DFT results

Compound	Symmetry	Case	Theory	Remark	Result
a-In–Ga–Zn–O with cation ratio In:Ga:Zn = 2:2:1	-	H atom (of a hydroxyl; nearest O at 0.983 and 1.81 Å; its O has Zn at 1.98 Å (which has 4 O), In at 2.16 Å (5 O)) at interstitial H (charge -1; as a hydroxyl; nearest metals In at 2.5 Å, Zn at 2.5 Å, In at 2.9 Å, Zn at 3.0 Å and In at 3.2 Å)	HSE06 on r2SCAN geometries	such values missed their lab check, which had only other elements; a learned potential made the glass; metals trap two of the electrons, and in HSE06 such forms are almost never as stable as charge +1; includes a lasting rearrangement of the glass	²H quadrupole coupling constant C_Q 0.244 MHz; EFG tensor asymmetry 0.06
an isolated pair of neutral Zr atoms	-	lowest electronic state found, relative to the separate atoms	scalar-relativistic r2SCAN	not checked against measurements; r2SCAN's free Zr atom has a configuration that isn't the lowest in CCSD(T)	V(r = 1 Å) 196.4 eV; V(r = 1.1 Å) 123.9 eV; V(r = 1.2 Å) 78.51 eV; V(r = 1.3 Å) 49.03 eV; V(r = 1.4 Å) 29.69 eV; V(r = 1.5 Å) 17.13 eV
rhodium	Fm-3m	freestanding 0.76 nm (100) film, 4 atomic layers, with 6.9 F atoms/nm² adsorbed in an ordered layer on the top face, 300 K, current along [011]	RPBE on rescaled r2SCAN geometries	not checked against measurements; functionals differ widely on its moments	ballistic conductance divided by width (G_b/W) 13.8 G₀/nm; specific ballistic conductance G_b/A 1.39 ×10¹⁵ S/m²; ballistic conductance per area normalized to the bulk value 0.613; electrical conductivity normalized to the bulk value for the same constant relaxation time 0.370; ballistic conductance ratio G/G_clean (same crystallographic direction) 0.689
elementary step CH3CHNHCH3* + * → CH3CNHCH3* + H* on Ru(0001)	-	-	RPBE//rev-vdW-DF2	not checked against measurements	ΔE_rxn (species adsorbed separately) -0.20 eV